crystal  case  functional  remark  isotropic ¹¹⁵In hyperfine coupling [MHz]  principal ¹¹⁵In hyperfine value (smallest in size) [MHz]  principal ¹¹⁵In hyperfine value (middle in size) [MHz]  principal ¹¹⁵In hyperfine value (largest in size) [MHz]
reduced-density amorphous InGaZnO4 (ρ = 4.75 g cm⁻³)  In atom (neighbours O at 2.05, 2.09, 2.10 and 2.11 Å; nearest metal Ga at 2.96 Å; 2.01 Å from the defect) at an O vacancy (charge +1; the missing O was bonded to 3 In; nearest metals In at 1.8 Å, In at 2.0 Å, In at 2.2 Å, Zn at 3.2 Å and Zn at 3.4 Å)  HSE06 on r2SCAN geometries  not checked against measurements; a learned potential made the glass; this method's Ga and In couplings were 30 to 70% too small in two measured radicals; the isotropic part lacks core polarization; this form is never the stable one in HSE06  541  501  504  617